compound & case & theory & remark & result \\
\hline
F-covered monoclinic HfO$_2$($\bar{1}$11), 18.3 F atoms/nm² & ligand transfer F* + B(OCH3)3 → OCH3* + BF(OCH3)2, which hands OCH3 to a top Hf atom (originally bonded to 5 F and 3 O), 1.31 nm² cell & HSE06-D3(BJ)//r²SCAN+rVV10 & not checked against measurements; the starting site has a lower form; the surface is metastable, as it has a lower form & E$_{ads}$ of the reactant prior to reaction (more negative = stronger binding) -0.90 eV; reaction energy with the surface in its lowest-energy configuration found, separated reactants to separated products -0.42 eV \\
α-cristobalite SiO2(101) with 4.9 single silanols per nm² & reaction O-SiHCl(OH)* + H2O → O-SiH(OH)2* + HCl (co-reactant's ligand exchange; following O-H* + SiHCl3 → O-SiHCl2* + HCl and then O-SiHCl2* + H2O → O-SiHCl(OH)* + HCl; the grafted Si is bonded to one O of the surface), 1.63 nm² cell & transition-state theory on HSE06-D3(BJ)//r²SCAN+rVV10 with a CCSD(T) cluster correction & r2SCAN+rVV10 missed its lab check on barriers; a higher saddle may lie on the way; this method's largest rise lies between other states & lg(r/s⁻¹) per vacant site for reaction from the gas phase at 100 °C and 1 Torr -4.9; lg(r/s⁻¹) per vacant site for reaction from the gas phase at 200 °C and 1 Torr -3.6; lg(r/s⁻¹) per vacant site for reaction from the gas phase at 300 °C and 1 Torr -2.8; lg(r/s⁻¹) per vacant site for reaction from the gas phase at 400 °C and 1 Torr -2.2; log_10 k(100 °C) for barrier crossing by the adsorbed reactant (k in s⁻¹) -3.1; log_10 k(200 °C) for barrier crossing by the adsorbed reactant (k in s⁻¹) 0.0 \\